{"compound": "La4Rh7As6", "space_group": "Im-3m", "method": "r²SCAN", "λ_dip (reflectance) [nm]": 460, "dip reflectivity R_dip [%]": 36}
{"compound": "Cs2NaZrI6", "space_group": "C2/m", "method": "HSE", "theoretical band gap [eV]": 1.24}
{"compound": "Ba2CrSe4", "space_group": "Pnma", "method": "r²SCAN+rVV10", "principal EFG component V_zz at the Cr site [×10²¹ V/m²]": 0.60, "EFG asymmetry parameter η at the Cr site": 0.05, "magnitude of the Cr quadrupole coupling constant [MHz]": 2.17, "highest ν_NQR(Cr) [MHz]": 1.08}
{"compound": "C24H26N4O6S2", "space_group": "P-1", "method": "r²SCAN+rVV10", "nearest-neighbour bond length d(H–N) [Å]": 1.02, "nearest-neighbour bond length d(C–H) [Å]": 1.08, "nearest-neighbour bond length d(C–N) [Å]": 1.33, "distance between nearest carbon atoms [Å]": 1.37, "nearest-neighbour bond length d(O–S) [Å]": 1.46}